Simulation summary

Within transition-state theory on HSE06-D3(BJ)//r²SCAN+rVV10, MoCl5 adsorbed on α-cristobalite SiO₂(101) (Si-H coverage 4.9 nm⁻²) (1.63 nm² supercell, gas pressure 10 Pa) (remark: not checked against measurements) is found to have a log10(θ) at adsorption-desorption equilibrium for the intact molecule, 250 °C, reactions ignored of -7.5.
Within transition-state theory on optB88-vdW//r²SCAN+rVV10, tricarbonyl(1,3-cyclohexadiene)ruthenium adsorbed on a full inhibitor layer of bis(dimethylamino)dimethylsilane (bound by SiMe2(NMe2)2 → SiC6H17N2* + ½ H2; 1.9 per nm²) on pristine Ru(0001) (1.57 nm² supercell, gas pressure 10 Pa) (remark: not checked against measurements; it binds more strongly between the inhibitors; with estimated vibrations) is found to have a log10(θ) at adsorption-desorption equilibrium for the intact molecule, 250 °C, reactions ignored of -8.1.